a-ZrO<sub>2</sub> on a-Al<sub>2</sub>O<sub>3</sub>, O atom (bonded to 3 Al at 1.76 to 1.83 Å; 2.4 Å from the defect's centre; 3.8 Å into the amorphous Al2O3 from the interface) at an O vacancy (charge +2; 3.1 Å into the amorphous Al2O3 from the interface) in a stack | DFT-HSE06 (remark: one small model of the interface; includes a wider rearrangement of the stack; atoms move off their sites; the defect has rebonded away from its first site) | q_O (IAO, ground state) -0.89 e
model 2 of an amorphous SiO<sub>2</sub> film on amorphous InGaZnO<sub>4</sub>, O atom (bonded to 1 Si at 1.61 Å, 1 Zn at 1.96 Å and 1 In at 2.31 Å; 0.1 Å into the amorphous SiO2 from the interface) in a stack | DFT-HSE06 (remark: one small model of the interface) | q_O (IAO, ground state) -1.03 e
a-Al<sub>2</sub>O<sub>3</sub> on a-InGaZn<sub>4</sub>O<sub>7</sub>, O atom (bonded to 1 Si at 1.65 Å, 1 Ga at 1.90 Å and 1 Zn at 2.17 Å; bonded to the added Si; 3.9 Å into the amorphous InGaZn4O7 from the interface) at Si on Zn's site with added H (charge +1; 2.6 Å into the amorphous InGaZn4O7 from the interface) in a stack | DFT-HSE06 (remark: one small model of the interface; includes a wider rearrangement of the stack) | q_O (IAO, ground state) -0.97 e
SiO2 on Si(001) under 1.5% biaxial tension, O atom (bonded to 1 Si at 1.53 Å; 0.0 Å from the defect's centre; 5.5 Å into the amorphous SiO2 from the interface) at an O dangling bond (backed by one Si) (charge -1; 5.5 Å into the amorphous SiO2 from the interface) in a stack | DFT-HSE06 (remark: one small model of the interface) | q_O (IAO, ground state) -1.06 e
a-HfO<sub>2</sub> on a-SiO<sub>2</sub>, O atom (bonded to 3 Hf at 2.02 to 2.21 Å; 2.0 Å from the defect's centre; 3.5 Å into the amorphous HfO2 from the interface) at an O vacancy (charge 0; 2.7 Å into the amorphous HfO2 from the interface) in a stack | DFT-HSE06 (remark: one small model of the interface) | q_O (IAO, ground state) -0.73 e
lanthanum-doped HfO<sub>2</sub>/SiO<sub>2</sub> on (001) silicon, O atom (bonded to 3 Hf at 2.09 to 2.16 Å; 5.3 Å into the amorphous HfO2 from the SiO2/HfO2 interface nearest the channel's lower face) in a stack | DFT-HSE06 (remark: one small model of the interface) | q_O (IAO, ground state) -0.80 e
amorphous HfO2 on amorphous Al2O3, O atom (bonded to 3 Al at 1.84 to 1.92 Å and 1 Hf at 2.53 Å; 1.3 Å into the amorphous Al2O3 from the interface) in a stack | DFT-HSE06 (remark: one small model of the interface) | q_O (IAO, ground state) -0.88 e